Simulation summary

compound, system, functional, remark, "log10 of the net rate per site in s⁻¹ at 150 °C, ignoring competing reactions", "log10 of the net rate per site in s⁻¹ at 250 °C, ignoring competing reactions", "log10 of the net rate per site in s⁻¹ at 350 °C, ignoring competing reactions"
amorphous HfO2 with 6.7 OH/nm², "reaction Hf(NO3)4 → Hf(NO3)3* + NO3* at a full inhibitor layer of (dimethylamino)trimethylsilane (bound by SiMe3(NMe2) + H* → SiC3H9* + C2H7N; 2.5 per nm²), less one molecule per cell,, supercell area 1.19 nm², p_gas = 10 Pa", transition-state theory on optB88-vdW//r2SCAN+rVV10, "not checked against measurements; one patch of a glass that a learned potential made; the product can fall back, so it assumes a further step that takes 1 s; with estimated vibrations", 1.0, 1.1, 0.4